Crystal; Space group; Case; Theory; Largest shift of a host atom [Å]
hexagonal magnesium silicide (Mg2Si); P-62m; neutral silicon interstitial (Si_i), 54-atom host supercell; r2SCAN; 1.785
monoclinic scandium nickel boride (Sc3Ni7B2); C2/m; neutral vacant nickel site (Va_Ni) (12-fold site), 36-atom host supercell; r2SCAN; 0.457
orthorhombic intermetallic Ba2Pt3Ga; Pmm2; neutral barium interstitial (Ba_i), 24-atom host supercell; r2SCAN; 0.904
monoclinic yttrium scandium gallium nitride (YScGa2N4); P2/m; neutral fluorine at an interstitial site (F_i), 32-atom host supercell; r2SCAN; 1.784